First-principles data

With AM05, we obtain for Cs2MgC2O6 (R-3m) a theoretical smallest direct gap of 3.952 eV. In the lab, unstrained LiTaO3 (R3c) shows a smallest direct gap of 4.9 eV (298 K). With TASK, we obtain for ferroelectric LiTaO3 ((10-10) biaxial strain, ε = -1.6%) a theoretical smallest direct gap of 5.001 eV.